Calculated properties

We ran hybrid DFT (HSE06) on TiPd2 [#139] (-3% uniaxial strain parallel to [001]) and found that its density of states within about 0.2 eV of the Fermi level is 0.475 states/eV per atom, its mean Fermi velocity is 3.878 10⁵ m/s, its energy relative to the unstrained cell is 5.948 meV/atom and its uniaxial stress, positive in tension is -4.234 GPa.
We ran DFT (r2SCAN) on La2Fe2Al2C [C2/m] and found that its density of states within about 0.2 eV of the Fermi level is 0.613 states/eV per atom.
When Ga2AlPSb2 [#156] (-0.75% uniaxial strain parallel to [1-100]) is calculated with r2SCAN-L, the density of states within about 0.2 eV of the Fermi level is 0.033 states/eV per atom.
We ran r2SCAN+SOC on SrYIr4 [#216] (constrained to the CaYIr4 lattice) and found that its density of states within about 0.2 eV of the Fermi level is 0.866 states/eV per atom.